According to r²SCAN+rVV10, Ca3UAs4 (calcium uranium arsenide) in I4/mmm has a vdW-corrected r2SCAN phonon thermal conductivity κph in the direction of poorest heat conduction at room temperature of 6.32 W/(m K), a relative coherence contribution to the lattice thermal conductivity at room temperature (BTE, r2SCAN) of 2 %, a mean phonon Γ/ω (r2SCAN+vdW, 300 K) of 1.7 %, a κL,max/κL,min (r2SCAN+vdW, 300 K) of 1.8, a MFP below which phonons contribute 50% of κ_lat at room temperature (r²SCAN, BTE) of 44.7 nm and a κL (avg., isotopically pure, 300 K, r2SCAN-BTE) of 9.85 W/(m K).